Calculated properties

- Si3P5H7 (P1, #1): r²SCAN average volume per atom 18.6 Å³/atom
- TlSnSbO6 (P-421m, #113): r2SCAN+rVV10 E_form -1.50 eV atom⁻¹